DFT results

orthorhombic As2Na5Rb (Immm, #71), ε_biax = +1% in the (010) plane, all other strains zero / PET-OMat-S (machine-learned potential) / ΔE vs. the undeformed cell 0.652 meV per atom / average in-plane stress (σ_xx + σ_yy)/2 (tensile > 0) 0.314 GPa
LiCdI3 (C2/m), -0.8% uniaxial strain along [100] / HSE06+D3 / a 14.55 Å / unit-cell parameter b 4.330 Å / c 12.03 Å / mass per unit volume 4.393 g/cm^3 / average distance from each atom to its closest neighbor 2.804 Å / minimum first-shell coordination distance d_min of Li 2.823 Å
monoclinic Cu2KNaRb2Sb2 (Pm, #6) / TPSS (remark: doubtful: it includes the strain energy of another functional's geometry) / ΔE_f -0.23 eV/atom
D1a Ni4W / revTPSS / DOS near E_F (about ±0.2 eV) 0.931 states/eV per atom